Computed values

Q: What does PBEsol give for Mg2SO in P4/mmm (-1% biaxial strain in the (001) plane)?
A: The lattice constant a is 3.367 Å, the lattice constant c is 4.781 Å, the density is 2.961 g/cm³, the mean distance to the nearest neighbour is 2.381 Å, the shortest distance from S to its first shell of neighbours is 2.381 Å and the longest distance from S to its first shell of neighbours is 2.391 Å.

Q: What does r²SCAN give for LuCsC₂O₆ in C2/c (+2% axial strain along [100] at fixed cross-section) (remark: doubtful)?
A: The hole mass (harmonic mean over directions) is 2.974 m_e.